DFT results

We ran r2SCAN on a Zn atom (bonded to 4 O; 2.00 Å from the defect) at an O vacancy (charge +2; the missing O was bonded to 2 In and 1 Zn; nearest metals Zn at 2.0 Å, In at 2.5 Å, In at 2.6 Å, Zn at 2.8 Å and Zn at 3.0 Å) in amorphous InGaZnO4 generated with a cooling rate of 270 K/ps (remark: such values missed their lab check; a learned potential made the glass; includes a lasting rearrangement of the glass) and found that its ⁶⁷Zn quadrupole coupling constant (C_Q) is 12.3 MHz and its EFG asymmetry parameter η is 0.58. We ran optB88-vdW//r2SCAN+rVV10 on the reaction [C7H5O]* + HfCp(NMe2)3 → NMe2* + [C7H5O]Hf(C5H5)(NMe2)2* (HfCp(NMe2)3 = (cyclopentadienyl)tris(dimethylamido)hafnium) at a full inhibitor layer of benzaldehyde (bound by benzaldehyde → C7H5O* + ½ H2; 2.5 per nm²) on bare Ru(0001) (1.57 nm² cell) (remark: not checked against measurements; a higher saddle may lie on the way; a surface atom is drawn up, over an unknown barrier; from a constrained structure, not a true saddle) and found that its transition-state level, with the zero of energy at the separated reactants is 0.79 eV and its barrier height measured from the adsorbed state is 1.97 eV. When the band of the C-C stretch of CH3 bonded to C (mixed with the N-C stretch of CH3 bonded to N; 2 modes per cell) at the reacting site after the step O-H* + Hf(NEtMe)4 → O-Hf(NEtMe)3* + HNEtMe on α-cristobalite SiO2(101) with 4.9 single silanols per nm² (1.6 nm² cell) is calculated with rev-vdW-DF2 (remark: not checked against measurements; the product may have lower forms), the infrared intensity per cell for polarization perpendicular to the surface is 84 km/mol. When oxygen outdiffusion at the copper (110) surface (1.8 O/nm², most stable site at 2.15–4.3 Å depth → most stable site at depth ≤ 2.15 Å) is calculated with RPBE on rescaled rev-vdW-DF2 geometries, the overall energy barrier without zero-point correction is 0.37 eV. When an O atom (bonded to 3 Ga; 2.74 Å from the defect) at an O vacancy (charge 0; the missing O was bonded to 1 In and 2 Ga; nearest metals Ga at 1.6 Å, In at 1.6 Å, Ga at 2.7 Å, Ga at 3.0 Å and In at 3.2 Å) in amorphous In-Ga-O with In:Ga = 1:1 is calculated with HSE06 on r2SCAN geometries (remark: such values missed their lab check; a learned potential made the glass), the electric quadrupole coupling constant C_Q of the O-17 nucleus is 6.30 MHz. We ran r2SCAN on wurtzite Al0.67Sc0.33N with Mg on 2.08% of the cation sites and O on 2.08% of the anion sites (stress-free, one quasi-random Al31Sc16MgN47O cell) and found that its piezoelectrically stiffened longitudinal sound velocity along the c axis is 8.77 km/s. When an N atom (bonded to 2 C and Hf) of intact adsorbed Hf(NMe2)4 on bare Mo(110) (coverage 0.89 per nm²) is calculated with RPBE ΔSCF on r2SCAN+rVV10 geometries (remark: not checked against measurements; the hole is probably overscreened in this small cell; a charge-transfer final state, so the main line may lie higher), the N 1s core-level shift (CLS) referenced to N with 2 C and one Hf as neighbors in the free Hf(NMe2)4 molecule, with the adsorbate-free substrate's work function added is -0.16 eV. When HfCl4 adsorbed on a full inhibitor layer of butylphosphonic acid (bound by BuPO3H2 + OH* → PC4H10O3* + H2O; 4.7 per nm²) on amorphous Ta2O5 with 4.7 OH per 100 Å² of surface (slab cell with a surface area of 1.27 nm²) is calculated with transition-state theory on r2SCAN+rVV10 (remark: not checked against measurements; one patch of a glass that a learned potential made; the slab has a lower form; with estimated vibrations), the k_B T² d ln k_des/dT for molecular desorption at 250 °C is 0.39 eV, the log10(ν_des / s⁻¹) for desorption of the intact molecule at 250 °C is 16.5, the log10[k_des,mol (s⁻¹)] at 150 °C is 11.8 and the log10[k_des,mol (s⁻¹)] at 250 °C is 12.7. When the reaction SiHCl3(g) → SiHCl2* + Cl* (dissociative adsorption) at the two atoms of one dimer (bare Si and bare Si) on otherwise Cl-covered Si(001)-2×1 (2.36 nm² cell) is calculated with r2SCAN+rVV10, the product-state bond length of the newly formed Si–Si bond is 2.36 Å and the interatomic distance of the newly created Cl-Si bond in the reaction product is 2.07 Å. When the gas-phase dissociative ionization e⁻ + ZrF2(OH)2 → ZrF2(OH)⁺ + OH + 2 e⁻ is calculated with PBE0-D3(BJ)//ωB97X-D3(BJ) (remark: not checked against measurements), the thermochemical onset at 0 K is 12.66 eV. We ran LAK on r2SCAN geometries on an O atom (bonded to 1 Ga and 3 Zn; 3.31 Å from the defect) at an O vacancy (charge +2; the missing O was bonded to 2 In and 1 Zn; nearest metals In at 2.1 Å, In at 2.4 Å, Zn at 2.7 Å, Ga at 3.1 Å and Zn at 3.4 Å) in amorphous phase of In-Ga-Zn-O with 2:1:2 cation stoichiometry (remark: such values missed their lab check; a learned potential made the glass) and found that its electric quadrupole coupling constant C_Q of the O-17 nucleus is -1.36 MHz. When the Σ3 (0001) twin boundary in corundum Al2O3 is calculated with r2SCAN (remark: not checked against measurements), the work of separation (W_sep) is 3.02 J/m^2. When the titanium–tellurium neutral-atom pair in isolation (energetically lowest electronic state obtained) is calculated with scalar-relativistic r2SCAN, the E_HOMO at R = 2 Å is -4.31 eV and the E_HOMO at R = 2.2 Å is -4.66 eV. We ran PBEsol on r2SCAN+rVV10 geometries on rock-salt MgO with 1 Be for Mg in 16 formula units ((111) film clamped to the lattice of TiN, space group Cm, pseudocubic axes a ≤ b ≤ c) (remark: not checked against measurements) and found that its ⟨Z*_aa⟩ of Mg is 1.97 e, its average Mg Born charge Z* parallel to b is 1.97 e, its mean cc component of the Born effective charge tensor of Mg is 1.97 e, its ⟨Z*_aa⟩ of Be is 2.00 e, its average Be Born charge Z* parallel to b is 2.01 e and its mean cc component of the Born effective charge tensor of Be is 2.01 e. We ran r2SCAN on a Ga atom (bonded to 4 O; 3.15 Å from the defect) at an O vacancy holding two H (charge 0; as two H on metals; the missing O was bonded to 2 Ga and 1 Zn; nearest metals Ga at 1.9 Å, Ga at 2.0 Å, Zn at 2.2 Å, Ga at 3.1 Å and Ga at 3.2 Å) in amorphous phase of In-Ga-Zn-O with 1:3:2 cation stoichiometry (remark: such values missed their lab check; a learned potential made the glass) and found that its ⁷¹Ga quadrupole coupling constant (C_Q) is -9.0 MHz and its EFG asymmetry parameter η is 0.61. We ran r2SCAN+rVV10 on an unsupported 6-cation-layer (100) slab cleaved from ferroelectric o-HfO2 (Pca21) (polar c axis, 1×2 supercell, clean surfaces) (remark: not checked against measurements; the k-mesh can miss a band edge) and found that its depth of the bulk conduction band minimum below the mean vacuum level of the two faces is 3.04 eV. We ran ωB97X-D3(BJ) on the gas-phase ligand exchange SnCl2 + Al(CH3)3 → Sn(CH3)Cl + Al(CH3)2Cl and found that its entropy of reaction at 298 K and 1 bar is 10.1 J/(mol K) and its vibrational zero-point term in Δ_rH is 1.8 kJ mol⁻¹. We ran r2SCAN on interstitial Mo in wurtzite ZnO [P63mc] (remark: the spin is unsure; a lower state may be missing; the guest may have taken a host atom's site) and found that its number of unpaired electrons in the +6 charge state is 0.0, its number of unpaired electrons in the +5 charge state is 1 and its number of unpaired electrons in the +4 charge state is 2. We ran r2SCAN+rVV10 on a Hf atom (in C11H22HfN3; bonded to 3 N and C, and to Ru and Al of the surface) of reacted HfCp(NMe2)3 (split into C11H22HfN3 (on Al and Ru) and H (on Ru)) on bare, unpassivated (110) RuAl (coverage 1.00 × 10¹⁴ cm⁻²) (remark: other products may be lower) and found that its shortest Hf-N bond distance is 2.04 Å, its longest Hf-N bond distance is 2.18 Å, its bond distance R(Hf–C) is 2.53 Å, its d(Hf–Ru_surf) is 2.76 Å, its d(Hf–Al_surf) is 3.27 Å and its height h above the top non-H atom of the adsorbate-free slab is 2.7 Å. We ran optB88-vdW//r2SCAN+rVV10 on the reaction Mo(PhEt)2 → Mo(PhEt)* + PhEt (Mo(PhEt)2 = bis(ethylbenzene)molybdenum) on amorphous Si3N4 with 4.3 NH2 and 4.3 NH per nm² (1.16 nm² cell) (remark: r2SCAN+rVV10 missed its lab check on barriers; a lower path may exist; a structure isn't fully relaxed; from a constrained structure, not a true saddle; its edge-sharing tetrahedra may be unusually reactive; one patch of a glass that a learned potential made; the slab has a lower form) and found that its transition-state level, with the zero of energy at the separated reactants is 0.50 eV.